DFT results

## Ba4SrIn5Sn (space group P-6m2)
r2SCAN results
number of electrons in occupied 5s states per Sn atom: 1.7
mean energy of the filled tin 5s states measured from the Fermi level: -6.34 eV
number of electrons in occupied 5p states per Sn atom: 4.2
mean energy of the filled tin 5p states measured from the Fermi level: -0.93 eV